First-principles data

| compound | symmetry | case | method | remark | result |
|---|---|---|---|---|---|
| NaAuTe2 | P21/c, monoclinic | - | r²SCAN+rVV10 | - | net magnetic moment μ 0.00 μB per atom |
| LiMnP2 | P63/mmc, hexagonal | - | DFT (r2SCAN) | - | net magnetic moment μ 0.00 μB per atom |
| Na2TiSe3 | C2/m, monoclinic | - | r²SCAN, on the structure from r²SCAN+rVV10 | - | high-frequency dielectric constant calculated with r2SCAN 9.16 |
| PbYCuSe2S | Cmcm, orthorhombic | - | DFT (r2SCAN) | - | computed minimum direct band gap 1.83 eV |
| HfSb2O6 | P3, trigonal | - | r²SCAN+D4 | - | computed energy band gap 2.25 eV |
| CaBeAl2B | I4mm | - | DFT (r2SCAN) | - | net magnetic moment μ 0.00 μB per atom |
| SrP2O6 | P21/c | - | DFT (r2SCAN) | - | high-frequency dielectric constant 2.48 |
| Tm2CuO4 | I4/mmm, tetragonal | - | DFT (r2SCAN) | 4f moments left out | maximum local magnetic moment 0.48 μ_B; spontaneous magnetization 0.00 T; magnetic energy difference ΔE = E_other − EFM (lowest-energy other order) -46 meV per magnetic atom |
| RbF2 | I4/mmm, tetragonal | - | DFT (PBEsol) | - | highest AO figure of merit for longitudinal acoustic waves 317.32 10⁻¹⁵ s³/kg; max. Brillouin FOM (n⁷p²/ρv) 321.2 10⁻⁹ m² s/kg; mean refractive index change per unit pressure 40.39 10⁻³ per GPa; largest stress-optical coefficient 78.7 per TPa |
| W2BeB3 | Pmm2, orthorhombic | wavelength: 633, thickness: 10 | DFT (PBEsol) | - | second-largest principal plasma energy ħω_p as a fraction of the largest 0.85; reflectance at 633 nm 73 %; negative of the ratio of the real to the imaginary part of the permittivity at 633 nm 0.74; L* colour parameter 86; CIE a* -1; b* 13 |
| HfZrCu | Ima2, orthorhombic | - | anisotropic Eliashberg theory in PBEsol | - | Tc (aniso. Eliashberg) 11.8 K |
| Cu2PdWTe4 | P-42m, tetragonal | no spin | DFT (r2SCAN) | - | ΔHf 0.02 eV atom⁻¹ |